With r²SCAN, we obtain for RuNi3La4Si4 (space group #115) a formation energy of -0.74 eV per atom.
With r²SCAN, we obtain for CuMnVO4 (space group Cmcm) a formation energy of -1.99 eV per atom.
With r2SCAN+rVV10, we obtain for Al2GeI8 (space group C2/m) a formation energy of -0.62 eV per atom.
With r²SCAN, we obtain for Ca2AgSi3 (space group Fmmm) a formation energy of -0.52 eV per atom.
With r²SCAN, we obtain for Ni8MnY3 (space group #160) a formation energy of -0.34 eV per atom.
With r²SCAN, we obtain for Zr3SnN2 (space group P63/mmc) a formation energy of -1.46 eV per atom.
Calculations on NiWP2 (space group #194) with r²SCAN yield a formation energy of -0.51 eV per atom.
Calculations on PbY2O (space group #129) with r²SCAN yield a formation energy of -2.04 eV per atom.
Calculations on AlGa2InO6 (space group #15) with r2SCAN+rVV10 yield a formation energy of -2.35 eV per atom.
With r²SCAN, we obtain for Hf2NbGe2 (space group P4/mbm) a formation energy of -0.75 eV per atom.
With r²SCAN, we obtain for Sc2CdO4 (space group #62) a formation energy of -3.06 eV per atom.
Calculations on PdSe2O5 (space group #15) with r2SCAN+rVV10 yield a formation energy of -0.73 eV per atom.
With r²SCAN, we obtain for Y2TiO5 (space group Cmc21) a formation energy of -3.63 eV per atom.
Calculations on FeMo7S16 (space group P-6m2) with vdW-DF3-opt2 yield a formation energy of -0.85 eV per atom.
Calculations on BeFe2 (space group #139) with r²SCAN yield a formation energy of 0.00 eV per atom.
Calculations on Ni3Ca2O8 (space group #12) with r2SCAN+rVV10 yield a formation energy of -1.75 eV per atom.
Calculations on Sc6Se5S (space group #12) with r²SCAN yield a formation energy of -1.88 eV per atom.
Calculations on Sc6N5 (space group C2/m) with r2SCAN+rVV10 yield a formation energy of -2.07 eV per atom.
With optB86b-vdW, we obtain for TaOI2 (space group #12) a formation energy of -1.37 eV per atom.
Calculations on USbAs (space group P4/nmm) with r2SCAN+rVV10 yield a formation energy of -0.76 eV per atom.
Calculations on ZnMgGe (space group #62) with r2SCAN+rVV10 yield a formation energy of -0.14 eV per atom.
With r²SCAN, we obtain for TaMgLaSrO6 (space group #4) a formation energy of -3.42 eV per atom.
Calculations on Sr2ScO3 (space group Immm) with r²SCAN yield a formation energy of -2.91 eV per atom.
With r²SCAN, we obtain for Cd6PbO8 (space group #225) a formation energy of -1.19 eV per atom.
Calculations on SnPtSc2 (space group #225) with r2SCAN+rVV10 yield a formation energy of -0.89 eV per atom.
Calculations on YSbSe3 (space group Pnma) with r2SCAN+rVV10 yield a formation energy of -1.21 eV per atom.
With HSEsol, we obtain for ZnMg3Te4 (space group #215) a formation energy of -0.90 eV per atom.
Calculations on Ag2GeTeS2 (space group #36) with r2SCAN+rVV10 yield a formation energy of -0.19 eV per atom.
With r²SCAN, we obtain for Zr5BN4 (space group #166) a formation energy of -1.67 eV per atom.
Calculations on half-Heusler PtScSb with r2SCAN+rVV10 yield a formation energy of -1.29 eV per atom.
Calculations on rocksalt HgTe with r2SCAN+rVV10 yield a formation energy of -0.07 eV per atom. When HgTe (F-43m) is measured, the formation enthalpy is -33.9 kJ/mol (298 K).
With PBEsol, we obtain for IrHf15Ge16 (space group #8) a formation energy of -0.64 eV per atom.